Simulation summary

According to PBEsol, Al4Cu3Mn in P4/mmm has an average DOS within approximately ±0.4 eV of the Fermi level of 0.434 states/eV per atom, a spin polarization ratio near the Fermi energy of -35.23 % and a maximum atom-resolved spin moment of 1.273 μ_B.